Simulation summary

r2SCAN+rVV10 predicts that trigonal HfS₂ (0001)/orthorhombic AlInN₂ (010) [wurtzite (10-10)] has a work of separation per unit area of 0.53 J/m2, a shortest interatomic distance across the interface of 2.76 Å and an interface dipole (ID) of 0.19 eV.
r2SCAN+rVV10 predicts that cubic VN (100)/tetragonal BaTiO₃ (100) has a shortest interatomic distance across the interface of 2.01 Å and an interface dipole (ID) of -0.49 eV.
r2SCAN+rVV10 gives Ag(111) on MgF2(101) (rutile structure) (remark: this method failed a lab check: a work of adhesion's change between two substrates) an interface separation energy of 0.44 J/m2, an interfacial work of adhesion (bounded above by 2γ of the metal) of 0.44 J/m2 and a Young's contact angle of 130 °.
r2SCAN+rVV10 with HSE06 band edges gives the cubic GaP (111)B/rhombohedral YOF (0001) interface a valence band offset of the film with respect to the substrate of 3.09 eV and a conduction band offset of the film with respect to the substrate of -1.36 eV.
r2SCAN+rVV10 with HSE06 band edges predicts that the orthorhombic Sb₂Se₃ (100)/cubic GeTe (100) interface has a valence band offset of the film with respect to the substrate of -1.24 eV and a conduction band offset of the film with respect to the substrate of -0.18 eV.
r2SCAN+rVV10 gives tetragonal HfO₂ (001)/perovskite CaSnO₃ (010) a work of separation per unit area of 1.93 J/m2, a shortest interatomic distance across the interface of 2.01 Å and an interface dipole (ID) of 1.35 eV.
r2SCAN gives Be₅Au/Si (110) an interfacial energy of 0.96 J/m2.
r2SCAN gives Ta solute in Cu a concentration coefficient of the stacking fault energy (SFE) of -0.376 mJ/m² per at.%, a γ_SF of the pure metal of 51.074 mJ/m² and a solute misfit volume of 7.861 Å3.
r2SCAN with HSE06 band edges gives Pd on top of a-HfSiO₄ (remark: a learned potential made the glass; doubtful) a p-type Schottky barrier height of 3.434 eV.
r2SCAN+rVV10 predicts that hexagonal Zr (101̄0)/triclinic Fe₃Al₂Si₃ (001) (remark: this method failed a lab check: work of separation) has a work of separation per unit area of 4.14 J/m2.
r2SCAN with HSE06 band edges gives Cr on top of a-HfSiO₄ (remark: a learned potential made the glass; doubtful) a p-type Schottky barrier height of 4.616 eV.
r2SCAN+rVV10 gives P4/mbm Hf3Si2(110) on I-4 ZnGa2S4(100) (remark: this method failed a lab check: work of separation) a work of separation per unit area of 2.72 J/m2.